Q: What does r2SCAN meta-GGA give for SnGa2ZnSr (space group Imm2)?
A: The imaginary part of the dielectric constant due to interband transitions at 3 eV is 21 and the imaginary part of the dielectric constant due to interband transitions at 5 eV is 4.8.

Q: What does r²SCAN+rVV10 give for PdCs2Br4 (space group P4/mmm)?
A: The ab-plane effective electron mass is 0.74 mₑ and the m_e* along c is 30 mₑ.